DFT results

At the optB88-vdW//r2SCAN+rVV10 level, the reaction [C6H5N]H* + Hf(NMe2)4 → [C6H5N]Hf(NMe2)3* + HNMe2 (Hf(NMe2)4 = tetrakis(dimethylamido)hafnium) at a full inhibitor layer of aniline (bound by aniline → C6H6N* + ½ H2; 2.0 per nm²) on bare Co(0001) (1.47 nm² cell) (remark: not checked against measurements; the separated products may be too high) shows a ΔE, separated reactants → separated products of -0.95 eV.
At the rev-vdW-DF2//r2SCAN+rVV10 level, the reaction AlMe3 → AlMe2* + Me* (AlMe3 = trimethylaluminium) at a full inhibitor layer of butanethiol (bound by BuSH → C4H9* + S* + ½ H2; 2.7 per nm²) on clean (110) surface of tungsten (1.48 nm² surface unit cell) (remark: not checked against measurements; the inhibitors move aside, over an unknown barrier) shows an E(adsorbed products) − E(separated reactants) of -0.81 eV.
According to HSE06-D3(BJ)//r2SCAN+rVV10, the reaction [C6H5N]H* + Ru(EtCp)2 → [C6H5N]Ru(EtCp)* + EtCpH (Ru(EtCp)2 = bis(ethylcyclopentadienyl)ruthenium) at a full inhibitor layer of aniline (bound by aniline + OH* → C6H6N* + H2O; 2.7 per nm²), less one molecule per cell, on amorphous TiO2 with 4.1 OH per nm² (1.46 nm² cell) (remark: not checked against measurements; one patch of a glass that a learned potential made; the separated products may be too high) has a ΔE, separated reactants → separated products of 1.03 eV.
At the rev-vdW-DF2 level, the reaction CH2C(C)O* + O* → CHC(C)O* + OH* on Mo(111) (remark: not checked against measurements) shows a reaction energy E_rxn, non-interacting separate adsorbates of 0.51 eV.
According to r2SCAN+rVV10//rev-vdW-DF2, the reaction Ti(NH2)F4* → Ti(HF)(NH)F3* on N/Ti-terminated TiN(100) (remark: this method puts whole depositions too far uphill) has a reaction energy E_rxn, non-interacting separate adsorbates of 1.74 eV.
At the r2SCAN+rVV10//rev-vdW-DF2 level, the reaction cyclo[CCCHCHCHCH]* → CHCHCHCHCC* on Mo/N-terminated β-Mo2N(001) (remark: not checked against measurements) shows a reaction energy E_rxn, non-interacting separate adsorbates of 0.29 eV.
According to rev-vdW-DF2//r2SCAN+rVV10, the reaction [C2H5O]* + MoO2Cl2 → Cl* + [C2H5O]MoO2Cl at a full inhibitor layer of ethanol (bound by EtOH + OH* → C2H5O* + H2O; 5.4 per nm²) on amorphous Al2O3 with 7.2 OH per nm² (1.11 nm² cell) (remark: not checked against measurements; one patch of a glass that a learned potential made; the slab has a lower form) has an E(adsorbed products) − E(separated reactants) of -0.66 eV.
At the ωB97M-V//r2SCAN+rVV10 level, the reaction [C2H5O]* + MoO2Cl2 → Cl* + [C2H5O]MoO2Cl at a full inhibitor layer of ethanol (bound by EtOH + OH* → C2H5O* + H2O; 4.5 per nm²) on hydroxylated monoclinic ZrO2(-111), with 4.5 bridging OH per nm² (1.33 nm² cell) (remark: not checked against measurements; other bonds change too) shows a ΔE, separated reactants → separated products of -0.02 eV.
According to r2SCAN+rVV10//rev-vdW-DF2, the CH₂CHCH₂* → CH₂CHCH* + H* step on the Si-terminated PtSi(011) slab (axes b < a < c) (remark: not checked against measurements) has a reaction energy E_rxn, non-interacting separate adsorbates of -0.49 eV.
According to RPBE//rev-vdW-DF2, the surface reaction cyclo[CH₂CH₂CH₂CH₂CH](ads) → cyclo[CH₂CH₂CH₂CHCH](ads) + H(ads) on Rh(111) (remark: not checked against measurements) has a reaction energy E_rxn, non-interacting separate adsorbates of -0.32 eV.
At the r2SCAN+rVV10 level, the reaction SiH2(g) + H* → SiH3* (insertion in a surface bond) at a surface Sn atom next to Ge on H-terminated Ge(001)-(2×1) (surface cell area 2.56 nm²) (remark: not checked against measurements; a structure isn't fully relaxed) shows a ΔE_rxn from the separated reactants to the product of -3.15 eV.
According to optB88-vdW//rev-vdW-DF2, *SiCl₃N(CH₃)₂ → *N(CH₃)₂ + *SiCl₃ on the Si-terminated (111) facet of C54-TiSi₂ (remark: not checked against measurements) has a reaction energy E_rxn, non-interacting separate adsorbates of -0.42 eV.